With r²SCAN, we obtain for I bound to the Ru vacancy in cubic RuSi (ruthenium monosilicide) [#221] (8 Si and 6 Ru around the iodine atom) a closest I-Si contact of 2.73 angstrom, a closest I-Ru contact of 2.95 angstrom and a d(I–V_Ru) with the vacancy at the nearest ideal Ru site of 0.00 angstrom.